First-principles data

orthorhombic Cd2STe in Pmc2_1 / WC / volume: 29 Å³/atom
monoclinic Sr2Ag2Bi2Se3S3 in Pm / DFT-PBEsol (remark: doubtful) / hole effective mass (harmonic mean over directions): 1.242 m_0
trigonal TaMo3S2Se4Te2 in P3m1 / GAM / density of electronic states g(E) within roughly 0.4 eV on either side of the Fermi level: 0.287 states/eV per atom
perovskite caesium cadmium fluoride / MS-B86bl / calculated minimum direct band gap: 4.568 eV
monoclinic C3H3IN2O3 in P2_1/m / SCAN+rVV10 / calculated minimum direct band gap: 2.829 eV
hexagonal Ti4PbSiC2 in P-6m2 / PET-OMAD-S (machine-learned potential) / G_Hill: 89.00 GPa / Young's modulus (Voigt–Reuss–Hill average): 220.8 GPa / single-crystal elastic constant C11: 264.5 GPa / single-crystal elastic constant C12: 85.09 GPa / single-crystal elastic constant C13: 83.34 GPa / single-crystal elastic constant C33: 242.8 GPa
hexagonal CsZnP in P-6m2, -2.4% uniaxial strain along [1-100], other dimensions held / r²SCAN0+SOC / calculated minimum direct band gap: 2.287 eV / E_strained − E_unstrained: 5.448 meV atom⁻¹ / uniaxial stress (+ tensile, − compressive): -2.633 GPa
Hg4ZnSeTe4 in I-4m2, +2% biaxial strain in the (001) plane / DFT-r2SCAN / a-axis length: 4.620 Å / c: 31.18 Å / mass per unit volume: 7.272 g/cm3 / mean NN distance: 2.761 Å / minimum first-shell distance around Te: 2.697 Å / longest Te–X distance (X = first-shell neighbor): 2.849 Å